Computed values

rocksalt zirconium carbide(001) surface, film thickness 14.1 Å; PBE; DOS within ~0.2 eV of EF: 0.164 states/eV per atom
KCuS2(100) surface (Cmcm), film thickness 13.5 Å; PBEsol; valence band maximum below the vacuum level: 4.71 eV